A lead dopant on a tin site in Cs2ZnSnTe4 in No. 121 (1 in 4) was studied in PBEsol, where its substitution energy E_sub equals 0.66 eV.
An arsenic dopant on an antimony site (next to 3 Ga and 1 In) in ordered In0.25Ga0.75P0.25Sb0.75 in No. 1 (1 in 12) was studied in r2SCAN, where its substitution energy E_sub equals -0.48 eV.